Simulation summary

The reaction AsH2* + H* → AsH* + H2(g) (elimination from an adsorbed fragment; the group's H leaves with the other site's H, and its As atom bonds to that site) at two neighbouring atoms of a step's edge (Si-AsH2 and Si-H) on otherwise H-covered Si(001)-2×1 with unrebonded SB steps (4.73 nm² cell) was studied in rev-vdW-DF2//r2SCAN+rVV10 (remark: not checked against measurements), where its activation energy from the start of the reaction path equals 1.85 eV and its reverse reaction barrier relative to the adsorbed product state equals 1.13 eV.
The reaction O-BCl2* + H2O → O-BCl(OH)* + HCl (co-reactant's ligand exchange; following O-H* + BCl3 → O-BCl2* + HCl; the grafted B is bonded to one O of the surface) on OH-terminated α-cristobalite SiO<sub>2</sub>(101), 4.9 single SiOH/nm² (A = 1.63 nm² per surface cell) was studied in r2SCAN+rVV10 (remark: this method missed its lab check on barriers), where its activation barrier relative to the adsorbed state equals 0.40 eV, its apparent activation energy (TS relative to the separated reactants) equals -0.56 eV, its reverse reaction barrier relative to the adsorbed product state equals 0.37 eV and its E<sub>a</sub>,overall incl. desorption (largest energy increase from any state to a later one) equals 0.46 eV.